{"compound": "LN-type zinc tin trioxide", "method": "DFT (PBEsol)", "electron effective mass m* [mₑ]": 0.19}
{"compound": "C6H6N2O2", "space_group": "Pna21", "system": "at 2 GPa", "method": "r²SCAN+D3(BJ)-ATM", "electron effective mass m* [mₑ]": 2.62}
{"compound": "Ge₂BiNbO₆", "space_group": "R3", "system": "on the lattice of Sn2BiNbO6", "method": "HSE06 hybrid DFT", "electron effective mass m* [mₑ]": 3.30}
{"compound": "AgAlTe2", "space_group": "I-42d", "system": "-3% biaxial strain in the (100) plane", "method": "DFT (PBEsol)", "electron effective mass m* [mₑ]": 0.11}
{"compound": "SrCa₂TeN₄", "space_group": "Pmn2₁", "method": "vdW-DF2", "electron effective mass m* [mₑ]": 0.39}
{"compound": "Li5PS4Cl2", "space_group": "Amm2", "system": "-4.5% uniaxial strain along [010], other dimensions held", "method": "DFT-LDA", "electron effective mass m* [mₑ]": 1.19}
{"compound": "Rb₂GeBr₂I₂", "space_group": "I4/mmm", "system": "-1% biaxial strain in the (001) plane", "method": "DFT (PBEsol)", "electron effective mass m* [mₑ]": 0.15}
{"compound": "In₂PbCl₂Br₂", "space_group": "C2/m", "system": "+2.4% biaxial strain in the (001) plane, other dimensions held", "method": "rVV10", "electron effective mass m* [mₑ]": 0.50}